DFT results

## Zn2HgTe3 (space group Cc, no. 9), temperature: 300, mass of: Hg, mass: 65.4
Boltzmann equation in r2SCAN, with Hg's mass set to 65.4 results
off-diagonal share of the phonon thermal conductivity at room temperature from r2SCAN Boltzmann transport with one atomic species assigned a different mass: 3.64 %
Γ_4ph/Γ_total of heat-carrying phonons at room temperature (r2SCAN, BTE, mass of one element changed): 26.5 %
mean free path above which phonons carry half of the heat at room temperature (Boltzmann transport equation, r²SCAN, altered mass for one element): 160.4 nm
a-axis lattice thermal conductivity κ_lat at room temperature with mass substitution on one element (r2SCAN, phonon BTE): 4.24 W/(m·K)
κL along b at room temperature (r2SCAN, phonon BTE, modified mass for one element): 3.98 W/(m·K)
κL along c at room temperature (r2SCAN BTE, mass of one atomic species changed): 4.23 W/(m·K)

## Cs2Cu2ZrS4 (space group C222), temperature: 300, mass of: S, mass: 127.6
Boltzmann equation in r2SCAN+rVV10, with S's mass set to 127.6 results
off-diagonal share of the phonon thermal conductivity at room temperature from r2SCAN Boltzmann transport with one atomic species assigned a different mass: 7.96 %
Γ_4ph/Γ_total of heat-carrying phonons at room temperature (r2SCAN, BTE, mass of one element changed): 11.7 %
mean free path above which phonons carry half of the heat at room temperature (Boltzmann transport equation, r²SCAN, altered mass for one element): 11.8 nm
a-axis lattice thermal conductivity κ_lat at room temperature with mass substitution on one element (r2SCAN, phonon BTE): 1.28 W/(m·K)
κL along b at room temperature (r2SCAN, phonon BTE, modified mass for one element): 0.77 W/(m·K)
κL along c at room temperature (r2SCAN BTE, mass of one atomic species changed): 1.26 W/(m·K)

## orthorhombic InLiS2, temperature: 300, mass of: Li, mass: 107.9
Boltzmann equation in r2SCAN, with Li's mass set to 107.9 results
off-diagonal share of the phonon thermal conductivity at room temperature from r2SCAN Boltzmann transport with one atomic species assigned a different mass: 2.25 %
Γ_4ph/Γ_total of heat-carrying phonons at room temperature (r2SCAN, BTE, mass of one element changed): 13.9 %
mean free path above which phonons carry half of the heat at room temperature (Boltzmann transport equation, r²SCAN, altered mass for one element): 127.3 nm
a-axis lattice thermal conductivity κ_lat at room temperature with mass substitution on one element (r2SCAN, phonon BTE): 6.06 W/(m·K)
κL along b at room temperature (r2SCAN, phonon BTE, modified mass for one element): 5.32 W/(m·K)
κL along c at room temperature (r2SCAN BTE, mass of one atomic species changed): 6.31 W/(m·K)

## Cu2B2Te3Se (space group C2, no. 5), temperature: 300, mass of: Te, mass: 32.1
Boltzmann equation in r2SCAN, with Te's mass set to 32.1 results
off-diagonal share of the phonon thermal conductivity at room temperature from r2SCAN Boltzmann transport with one atomic species assigned a different mass: 1.39 %
Γ_4ph/Γ_total of heat-carrying phonons at room temperature (r2SCAN, BTE, mass of one element changed): 6.2 %
mean free path above which phonons carry half of the heat at room temperature (Boltzmann transport equation, r²SCAN, altered mass for one element): 183.2 nm
a-axis lattice thermal conductivity κ_lat at room temperature with mass substitution on one element (r2SCAN, phonon BTE): 7.73 W/(m·K)
κL along b at room temperature (r2SCAN, phonon BTE, modified mass for one element): 7.03 W/(m·K)
κL along c at room temperature (r2SCAN BTE, mass of one atomic species changed): 8.34 W/(m·K)

## TaLiTeO6 (space group R3, no. 146), temperature: 300, mass of: Li, mass: 137.0
Boltzmann equation in r2SCAN, with Li's mass set to 137 results
off-diagonal share of the phonon thermal conductivity at room temperature from r2SCAN Boltzmann transport with one atomic species assigned a different mass: 4.68 %
Γ_4ph/Γ_total of heat-carrying phonons at room temperature (r2SCAN, BTE, mass of one element changed): 11.6 %
mean free path above which phonons carry half of the heat at room temperature (Boltzmann transport equation, r²SCAN, altered mass for one element): 11.2 nm
a-axis lattice thermal conductivity κ_lat at room temperature with mass substitution on one element (r2SCAN, phonon BTE): 5.46 W/(m·K)
κL along b at room temperature (r2SCAN, phonon BTE, modified mass for one element): 5.46 W/(m·K)
κL along c at room temperature (r2SCAN BTE, mass of one atomic species changed): 7.02 W/(m·K)

## Ga4CdAs4S (space group R3m, no. 160), temperature: 300, mass of: Cd, mass: 65.4
Boltzmann equation in r2SCAN, with Cd's mass set to 65.4 results
off-diagonal share of the phonon thermal conductivity at room temperature from r2SCAN Boltzmann transport with one atomic species assigned a different mass: 0.69 %
Γ_4ph/Γ_total of heat-carrying phonons at room temperature (r2SCAN, BTE, mass of one element changed): 12.4 %
mean free path above which phonons carry half of the heat at room temperature (Boltzmann transport equation, r²SCAN, altered mass for one element): 150.9 nm
a-axis lattice thermal conductivity κ_lat at room temperature with mass substitution on one element (r2SCAN, phonon BTE): 23.19 W/(m·K)
κL along b at room temperature (r2SCAN, phonon BTE, modified mass for one element): 23.19 W/(m·K)
κL along c at room temperature (r2SCAN BTE, mass of one atomic species changed): 13.47 W/(m·K)

## SnMg2SiP4 (space group I-4, no. 82), temperature: 300, mass of: P, mass: 74.9
Boltzmann equation in r2SCAN, with P's mass set to 74.9 results
off-diagonal share of the phonon thermal conductivity at room temperature from r2SCAN Boltzmann transport with one atomic species assigned a different mass: 0.35 %
Γ_4ph/Γ_total of heat-carrying phonons at room temperature (r2SCAN, BTE, mass of one element changed): 7.4 %
mean free path above which phonons carry half of the heat at room temperature (Boltzmann transport equation, r²SCAN, altered mass for one element): 222.8 nm
a-axis lattice thermal conductivity κ_lat at room temperature with mass substitution on one element (r2SCAN, phonon BTE): 17.33 W/(m·K)
κL along b at room temperature (r2SCAN, phonon BTE, modified mass for one element): 17.33 W/(m·K)
κL along c at room temperature (r2SCAN BTE, mass of one atomic species changed): 17.81 W/(m·K)

## GaLa2N3 (space group C2/c, no. 15), temperature: 300, mass of: La, mass: 87.6
Boltzmann equation in r2SCAN, with La's mass set to 87.6 results
off-diagonal share of the phonon thermal conductivity at room temperature from r2SCAN Boltzmann transport with one atomic species assigned a different mass: 17.67 %
Γ_4ph/Γ_total of heat-carrying phonons at room temperature (r2SCAN, BTE, mass of one element changed): 8.4 %
mean free path above which phonons carry half of the heat at room temperature (Boltzmann transport equation, r²SCAN, altered mass for one element): 26.2 nm
a-axis lattice thermal conductivity κ_lat at room temperature with mass substitution on one element (r2SCAN, phonon BTE): 3.04 W/(m·K)
κL along b at room temperature (r2SCAN, phonon BTE, modified mass for one element): 3.01 W/(m·K)
κL along c at room temperature (r2SCAN BTE, mass of one atomic species changed): 3.23 W/(m·K)

## ordered MgTe0.5Se0.5 (space group R3m, no. 160), temperature: 300, mass of: Mg, mass: 65.4
Boltzmann equation in r2SCAN+rVV10, with Mg's mass set to 65.4 results
off-diagonal share of the phonon thermal conductivity at room temperature from r2SCAN Boltzmann transport with one atomic species assigned a different mass: 0.64 %
Γ_4ph/Γ_total of heat-carrying phonons at room temperature (r2SCAN, BTE, mass of one element changed): 15.1 %
mean free path above which phonons carry half of the heat at room temperature (Boltzmann transport equation, r²SCAN, altered mass for one element): 74.4 nm
a-axis lattice thermal conductivity κ_lat at room temperature with mass substitution on one element (r2SCAN, phonon BTE): 9.57 W/(m·K)
κL along b at room temperature (r2SCAN, phonon BTE, modified mass for one element): 9.57 W/(m·K)
κL along c at room temperature (r2SCAN BTE, mass of one atomic species changed): 7.87 W/(m·K)

## chalcopyrite CdSiAs2 (space group I-42d), temperature: 300, mass of: Cd, mass: 24.3
Boltzmann equation in r2SCAN, with Cd's mass set to 24.3 results
off-diagonal share of the phonon thermal conductivity at room temperature from r2SCAN Boltzmann transport with one atomic species assigned a different mass: 0.68 %
Γ_4ph/Γ_total of heat-carrying phonons at room temperature (r2SCAN, BTE, mass of one element changed): 15.0 %
mean free path above which phonons carry half of the heat at room temperature (Boltzmann transport equation, r²SCAN, altered mass for one element): 197.7 nm
a-axis lattice thermal conductivity κ_lat at room temperature with mass substitution on one element (r2SCAN, phonon BTE): 17.39 W/(m·K)
κL along b at room temperature (r2SCAN, phonon BTE, modified mass for one element): 17.39 W/(m·K)
κL along c at room temperature (r2SCAN BTE, mass of one atomic species changed): 15.18 W/(m·K)

## ZnHg2MgSe4 (space group I-4, no. 82), temperature: 300, mass of: Hg, mass: 112.4
Boltzmann equation in r2SCAN+rVV10, with Hg's mass set to 112.4 results
off-diagonal share of the phonon thermal conductivity at room temperature from r2SCAN Boltzmann transport with one atomic species assigned a different mass: 15.00 %
Γ_4ph/Γ_total of heat-carrying phonons at room temperature (r2SCAN, BTE, mass of one element changed): 35.0 %
mean free path above which phonons carry half of the heat at room temperature (Boltzmann transport equation, r²SCAN, altered mass for one element): 12.4 nm
a-axis lattice thermal conductivity κ_lat at room temperature with mass substitution on one element (r2SCAN, phonon BTE): 0.86 W/(m·K)
κL along b at room temperature (r2SCAN, phonon BTE, modified mass for one element): 0.86 W/(m·K)
κL along c at room temperature (r2SCAN BTE, mass of one atomic species changed): 1.01 W/(m·K)

## ordered Mg0.5Cd0.5S (space group Pmn2_1, no. 31), temperature: 300, mass of: S, mass: 79.0
Boltzmann equation in r2SCAN+rVV10, with S's mass set to 79 results
off-diagonal share of the phonon thermal conductivity at room temperature from r2SCAN Boltzmann transport with one atomic species assigned a different mass: 1.00 %
Γ_4ph/Γ_total of heat-carrying phonons at room temperature (r2SCAN, BTE, mass of one element changed): 16.0 %
mean free path above which phonons carry half of the heat at room temperature (Boltzmann transport equation, r²SCAN, altered mass for one element): 83.2 nm
a-axis lattice thermal conductivity κ_lat at room temperature with mass substitution on one element (r2SCAN, phonon BTE): 8.01 W/(m·K)
κL along b at room temperature (r2SCAN, phonon BTE, modified mass for one element): 5.75 W/(m·K)
κL along c at room temperature (r2SCAN BTE, mass of one atomic species changed): 6.27 W/(m·K)